When an ordered substitutional alloy with Sc occupying 1/8 of the Al sites in AlN (aluminum nitride) [P63mc, hexagonal] (wurtzite phase, neutral Al7ScN8 cell with P3m1 symmetry, under uniaxial tensile stress in the [0001] direction) is calculated with DFT-PBEsol, the true stress σ at a tensile strain of 1% is 2.43 GPa, the true stress σ at a tensile strain of 2.5% is 6.35 GPa, the true stress σ at a tensile strain of 5% is 13.2 GPa, the true stress σ at a tensile strain of 7.5% is 20.1 GPa, the true stress σ at a tensile strain of 10% is 26.5 GPa and the true stress σ at a tensile strain of 12.5% is 32.0 GPa.
We ran RPBE on NiAl [Pm-3m] (under a constant hydrostatic pressure of 4 GPa, in tension along [111], other stresses relaxed, stress and strain counted from the hydrostatic state) and found that its true stress σ at a tensile strain of 1% is 2.75 GPa, its true stress σ at a tensile strain of 2.5% is 6.40 GPa, its true stress σ at a tensile strain of 5% is 11.5 GPa, its true stress σ at a tensile strain of 7.5% is 15.4 GPa, its true stress σ at a tensile strain of 10% is 18.3 GPa and its true stress σ at a tensile strain of 12.5% is 20.2 GPa.
We ran DFT-r2SCAN on TaN (tantalum nitride) [P-6m2, hexagonal] (isostructural with WC, tensile axis [2-1-10], superposed isotropic pressure held at 8 GPa, remaining stresses relaxed, stress and strain with respect to the hydrostatically compressed crystal) and found that its true stress σ at a tensile strain of 1% is 6.10 GPa, its true stress σ at a tensile strain of 2.5% is 14.8 GPa, its true stress σ at a tensile strain of 5% is 28.2 GPa, its true stress σ at a tensile strain of 7.5% is 39.1 GPa, its true stress σ at a tensile strain of 10% is 48.4 GPa and its true stress σ at a tensile strain of 12.5% is 56.0 GPa.
We ran DFT-PBEsol on CoSi2 (cobalt disilicide) [Fm-3m, cubic] (CaF2-type, uniaxial tensile stress along [100] superimposed on a fixed hydrostatic pressure of 4 GPa, other stresses relaxed, stress and strain measured from the pressurized state) (remark: past the first instability in r2SCAN) and found that its true stress σ at a tensile strain of 60% is 45.3 GPa, its true stress σ at a tensile strain of 62.5% is 45.2 GPa, its true stress σ at a tensile strain of 65% is 45.0 GPa, its true stress σ at a tensile strain of 67.5% is 44.7 GPa and its true stress σ at a tensile strain of 70% is 44.3 GPa.
We ran DFT-PBEsol on W (tungsten) [Im-3m, cubic] (under [110] uniaxial tensile stress) and found that its true stress σ at a tensile strain of 15% is 42.1 GPa, its true stress σ at a tensile strain of 17.5% is 46.2 GPa and its true stress σ at a tensile strain of 20% is 49.5 GPa.
When Rh (rhodium metal) [Fm-3m, cubic] (uniaxial tension along [100] superimposed on a constant hydrostatic pressure of 4 GPa, other stress components relaxed, stress and strain relative to the hydrostatic state) is calculated with DFT-PBEsol (remark: past the first instability in r2SCAN), the true stress σ at a tensile strain of 27.5% is 42.8 GPa, the true stress σ at a tensile strain of 30% is 43.4 GPa, the true stress σ at a tensile strain of 32.5% is 43.5 GPa, the true stress σ at a tensile strain of 35% is 43.3 GPa, the true stress σ at a tensile strain of 37.5% is 42.8 GPa and the true stress σ at a tensile strain of 40% is 42.0 GPa.
When InP [F-43m] (in tension along [111], other stresses relaxed) is calculated with DFT-PBEsol, the true stress σ at a tensile strain of 15% is 12.3 GPa, the true stress σ at a tensile strain of 17.5% is 12.5 GPa, the true stress σ at a tensile strain of 18.8% is 12.3 GPa and the true stress σ at a tensile strain of 20% is 11.9 GPa.
When C [Fd-3m] (under a constant hydrostatic pressure of 4 GPa, in tension along [111], other stresses relaxed, stress and strain counted from the hydrostatic state) is calculated with RPBE, the true stress σ at a tensile strain of 1% is 11.3 GPa, the true stress σ at a tensile strain of 2.5% is 27.0 GPa, the true stress σ at a tensile strain of 5% is 49.1 GPa, the true stress σ at a tensile strain of 7.5% is 66.3 GPa, the true stress σ at a tensile strain of 10% is 78.1 GPa and the true stress σ at a tensile strain of 12.5% is 83.1 GPa.
We ran RPBE on Mo (molybdenum) [Im-3m, cubic] (uniaxial tension along [100] superimposed on a constant hydrostatic pressure of 8 GPa, other stress components relaxed, stress and strain relative to the hydrostatic state) and found that its true stress σ at a tensile strain of 12.5% is 29.5 GPa, its true stress σ at a tensile strain of 13.8% is 29.0 GPa and its true stress σ at a tensile strain of 15% is 27.6 GPa.
We ran RPBE on Si (silicon) [Fd-3m, cubic] (uniaxial tension along [111] superimposed on a constant hydrostatic tensile stress of 2 GPa, other stress components relaxed, stress and strain relative to the hydrostatic state) and found that its true stress σ at a tensile strain of 1% is 1.62 GPa, its true stress σ at a tensile strain of 2.5% is 3.95 GPa, its true stress σ at a tensile strain of 5% is 7.52 GPa, its true stress σ at a tensile strain of 7.5% is 10.6 GPa, its true stress σ at a tensile strain of 10% is 13.1 GPa and its true stress σ at a tensile strain of 12.5% is 14.9 GPa.
We ran DFT-r2SCAN on GaAs (gallium arsenide) [F-43m, cubic] (under [221] uniaxial tensile stress) and found that its true stress σ at a tensile strain of 15% is 12.7 GPa, its true stress σ at a tensile strain of 17.5% is 13.1 GPa and its true stress σ at a tensile strain of 20% is 12.8 GPa.
When Ge (germanium) [Fd-3m, cubic] (strained along the (111) plane normal, no lateral cell relaxation) is calculated with DFT-r2SCAN, the true stress σ at a tensile strain of 1.2% is 1.89 GPa, the true stress σ at a tensile strain of 3% is 4.37 GPa, the true stress σ at a tensile strain of 6% is 8.04 GPa, the true stress σ at a tensile strain of 9% is 10.9 GPa, the true stress σ at a tensile strain of 12% is 12.9 GPa and the true stress σ at a tensile strain of 15% is 14.0 GPa.
When MoS2 (molybdenum disulphide) [P63/mmc, hexagonal] (2H, uniaxial tensile stress along [2-1-10]) is calculated with rev-vdW-DF2, the true stress σ at a tensile strain of 1% is 1.99 GPa, the true stress σ at a tensile strain of 2.5% is 4.67 GPa, the true stress σ at a tensile strain of 5% is 8.41 GPa, the true stress σ at a tensile strain of 7.5% is 11.4 GPa, the true stress σ at a tensile strain of 10% is 13.6 GPa and the true stress σ at a tensile strain of 12.5% is 15.1 GPa.
When RuAl [Pm-3m] (under a constant hydrostatic pressure of 4 GPa, in tension along [100], other stresses relaxed, stress and strain counted from the hydrostatic state) is calculated with DFT-PBEsol, the true stress σ at a tensile strain of 1% is 2.37 GPa, the true stress σ at a tensile strain of 2.5% is 5.73 GPa, the true stress σ at a tensile strain of 5% is 10.8 GPa, the true stress σ at a tensile strain of 7.5% is 15.3 GPa, the true stress σ at a tensile strain of 10% is 19.1 GPa and the true stress σ at a tensile strain of 12.5% is 22.4 GPa.
We ran DFT-r2SCAN on MoSi2 (molybdenum disilicide) [I4/mmm, tetragonal] (C11b crystal, stretched in the [111] direction, cell otherwise free to relax) (remark: past the first instability in r2SCAN) and found that its true stress σ at a tensile strain of 12.5% is 37.7 GPa, its true stress σ at a tensile strain of 15% is 39.6 GPa, its true stress σ at a tensile strain of 16.3% is 40.0 GPa, its true stress σ at a tensile strain of 16.9% is 39.9 GPa, its true stress σ at a tensile strain of 17.5% is 39.7 GPa and its true stress σ at a tensile strain of 18.1% is 39.1 GPa.
When SiO2 (silica) [P3121, trigonal] (alpha-quartz form, [2-1-10] tensile test, cell otherwise relaxed) is calculated with DFT-r2SCAN, the true stress σ at a tensile strain of 30% is 41.0 GPa and the true stress σ at a tensile strain of 32.5% is 44.5 GPa.
We ran DFT-PBEsol on Ga2O3 (gallium(III) oxide) [C2/m, monoclinic] (β-Ga2O3 type, a > c > b, monoclinic angle 104°, [10-1] tension, other stress components relaxed) and found that its true stress σ at a tensile strain of 1% is 1.83 GPa, its true stress σ at a tensile strain of 2.5% is 4.56 GPa, its true stress σ at a tensile strain of 5% is 8.73 GPa, its true stress σ at a tensile strain of 7.5% is 12.3 GPa and its true stress σ at a tensile strain of 8.8% is 13.5 GPa.
When Ru (ruthenium) [P63/mmc, hexagonal] (strained along the (11-20) plane normal, no lateral cell relaxation) is calculated with DFT-PBEsol (remark: past the first instability in r2SCAN), the true stress σ at a tensile strain of 12% is 42.4 GPa, the true stress σ at a tensile strain of 15% is 45.6 GPa, the true stress σ at a tensile strain of 18% is 46.8 GPa, the true stress σ at a tensile strain of 21% is 46.6 GPa and the true stress σ at a tensile strain of 24% is 45.2 GPa.
When Ta [Im-3m] (under a constant hydrostatic pressure of 8 GPa, in tension along [100], other stresses relaxed, stress and strain counted from the hydrostatic state) is calculated with DFT-PBEsol, the true stress σ at a tensile strain of 15% is 16.9 GPa, the true stress σ at a tensile strain of 16.7% is 17.2 GPa, the true stress σ at a tensile strain of 17.5% is 17.2 GPa, the true stress σ at a tensile strain of 18.8% is 16.6 GPa and the true stress σ at a tensile strain of 20% is 15.5 GPa.
We ran DFT-r2SCAN on LiTaO3 (lithium tantalate) [R3c, rhombohedral] (structure type LiNbO3, tensile axis ∥ [10-10], other σij = 0) and found that its true stress σ at a tensile strain of 1% is 2.06 GPa, its true stress σ at a tensile strain of 2.5% is 5.02 GPa, its true stress σ at a tensile strain of 5% is 9.20 GPa, its true stress σ at a tensile strain of 7.5% is 12.3 GPa, its true stress σ at a tensile strain of 8.8% is 13.4 GPa and its true stress σ at a tensile strain of 9.5% is 13.3 GPa.
When WC (tungsten carbide) [P-6m2, hexagonal] (structure type WC, tensile axis ∥ [2-1-10], other σij = 0) is calculated with RPBE, the true stress σ at a tensile strain of 15% is 54.0 GPa, the true stress σ at a tensile strain of 17.5% is 57.8 GPa, the true stress σ at a tensile strain of 20% is 60.4 GPa, the true stress σ at a tensile strain of 22.5% is 62.0 GPa, the true stress σ at a tensile strain of 25% is 62.1 GPa and the true stress σ at a tensile strain of 27.5% is 61.8 GPa.
When WSi2 (tungsten disilicide) [I4/mmm, tetragonal] (C11b crystal, one-dimensional strain along the normal to (100), laterally clamped) is calculated with RPBE (remark: past the first instability in r2SCAN), the true stress σ at a tensile strain of 18% is 39.6 GPa, the true stress σ at a tensile strain of 21% is 40.0 GPa, the true stress σ at a tensile strain of 24% is 39.8 GPa and the true stress σ at a tensile strain of 27% is 39.2 GPa.
When TiN [Fm-3m] (under a constant hydrostatic tension of 2 GPa, in tension along [111], other stresses relaxed, stress and strain counted from the hydrostatic state) is calculated with DFT-r2SCAN (remark: past the first instability in r2SCAN), the true stress σ at a tensile strain of 30% is 98.0 GPa, the true stress σ at a tensile strain of 32.5% is 101.9 GPa, the true stress σ at a tensile strain of 35% is 104.9 GPa, the true stress σ at a tensile strain of 37.5% is 107.1 GPa, the true stress σ at a tensile strain of 40% is 108.6 GPa and the true stress σ at a tensile strain of 42.5% is 109.3 GPa.
When MgO (magnesium oxide) [Fm-3m, cubic] (under [100] uniaxial tensile stress) is calculated with DFT-r2SCAN, the true stress σ at a tensile strain of 1% is 2.58 GPa, the true stress σ at a tensile strain of 2.5% is 5.88 GPa, the true stress σ at a tensile strain of 5% is 10.1 GPa, the true stress σ at a tensile strain of 7.5% is 13.1 GPa and the true stress σ at a tensile strain of 10% is 15.0 GPa.